DFT results

1. baddeleyite-type HfO₂, Oᵢ–Oᵢ center, energetically preferred configuration in each charge state: DD-r2SCAN (remark: not checked against measurements) lowest principal value of the elastic dipole tensor for q = +2, EF = E_VBM (positive = expansive) 4.2 eV, middle principal elastic dipole moment at charge +2, Fermi level at VBM (sign convention: positive expands the crystal) 13.2 eV, elastic dipole tensor, max. principal value (q = +2, EF at VBM, > 0 for expansion) 16.7 eV